- Ti3Mn3O (space group P31m), 1 + 1 superlattice: MACE-MPA-0 (machine-learned potential) bulk modulus B 88 GPa
- Zr4Co4NiPd (space group Pmmn), 2 + 2 superlattice: PET-OMat-S (machine-learned potential) bulk modulus B 153 GPa
- ordered Mg0.5Zn0.5O (space group No. 123), 3/3 superlattice: GGA-PBEsol bulk modulus B 173 GPa
- hcp Au (space group No. 194): GGA-PBEsol bulk modulus B 173 GPa; vs experimental value: Au (Fm-3m): bulk modulus 165 GPa (typical value)
- VPdPt (space group Pmmm), 1 + 1 superlattice: PET-MAD-S 1.6 (machine-learned potential) bulk modulus B 204 GPa
- ZnSnAsP (space group No. 24), 1/1 superlattice: MACE-MPA-0 (machine-learned potential) bulk modulus B 66 GPa
- CsRbHfF4Br2 (space group No. 8), 1/1 superlattice: PET-MAD-S 1.6+D3(BJ) (machine-learned potential) (remark: doubtful: it relaxed to a cell whose proportions differ from the given one's by over 8%) bulk modulus B 17 GPa
- Cu3Ag3In2 (space group No. 166), 1/1 superlattice: MACE-MPA-0 (machine-learned potential) bulk modulus B 88 GPa
- CsRbZn2Sb2 (space group P-3m1): PET-OMat-S (machine-learned potential) bulk modulus B 23 GPa
- ordered Si0.5Ge0.5S2 (space group No. 82), 1/1 superlattice: r²SCAN bulk modulus B 27 GPa
- ordered MgAu2Al0.5Ga0.5 (space group No. 164), 1/1 superlattice: PET-OMAD-S (machine-learned potential) bulk modulus B 103 GPa
- FeAuGa2 (space group Pmma): PET-OMat-S (machine-learned potential) bulk modulus B 110 GPa